DFT results

InGaZnO₄ (amorphous, quench rate = 270 K/ps), O atom (neighbours Ga at 1.83 Å (which has 4 O), Ga at 1.93 Å (5 O), Ga at 2.08 Å (5 O)), defect-free, quenched sample 5, 1 eV broadening, energy scale calibrated to ZnO's measured peak | LAK with a full core hole on r²SCAN geometries (remark: not checked against measurements; a learned potential made the glass) | O K-edge absorption intensity at the top of peak 1 of 3 (as a cross section) 0.93 Mb | σ_peak (O K-edge, 2nd of 3 peaks) 0.99 Mb | σ_abs at the 3rd of 3 O K-edge peaks 0.76 Mb